First-principles data

Crystal & Case & Theory & Remark & Result \\
\hline
the reaction HCHO* → CH2* + O* on Si-terminated CoSi2(111) & - & optB88-vdW//rev-vdW-DF2 & the same calculation in rev-vdW-DF2 missed its lab check & forward barrier E_a,fwd, referenced to the adsorbed reactant 0.54 eV; transition-state energy relative to the gas-phase reactant -0.69 eV \\
gas-phase reaction Sn(OMe)4 + H2O → Sn(OH)(OMe)3 + MeOH & - & ωB97M(2)//PBE0-D3(BJ) & not checked against measurements & heat of reaction at 298 K (ΔH, negative if exothermic) -1.1 kJ mol⁻¹ \\
perovskite CaTiO3 with 1 La for Ca and 1 Ga for Ti in 8 formula units & one quasi-random cell, stress-free & LDA & not checked against measurements & energy with respect to 0.875 CaTiO3 + 0.125 LaGaO3 in their perovskite phases 13.3 meV per formula unit \\
Ru(0001) surface with a 1/4 ML p(2×2) oxygen adlayer in hcp hollow sites & C atom (bonded to H, N and 2 C; one of 2 alike) of intact adsorbed SiH3(NiPr2), adsorption density 0.99 nm⁻² & r2SCAN ΔSCF on r2SCAN+rVV10 geometries & its lab check passed, but had no case like this; at best metastable, as a reacted form is lower; the hole is probably overscreened in this small cell & C 1s core-level binding energy relative to E_F (calibrated against one experimental peak) 285.71 eV \\